First-principles data

crystal  system  theory  remark  (0/-1) charge transition level above the VBM of Si0.5Ge0.5 [eV]
ordinary Si-Si bond with an additional nitrogen atom close to the interface between SiO2 and Si0.5Ge0.5(001) coherently strained to Si  distance from interface 1 into the Si0.5Ge0.5: 1.6 Å  TASK  one site in one model; a metastable level in HSE06; its rebonding leaves an atom further out short of a bond; the same calculation in HSE06 missed its lab check  0.08
a Si vacancy with added 2 H near the interface of pseudomorphic Si0.5Ge0.5 on Si(001)  3.4 Å into the Si from interface 1  HISS  one site in one model; the same calculation in HSE06 missed its lab check  0.54